According to HSE06, Mo3K2O10 in No. 15 has a unit-cell edge length a of 14.230 Å, a lattice constant b of 8.246 Å, a c lattice constant of 8.827 Å and a ∠(a, c) of 98.79 °.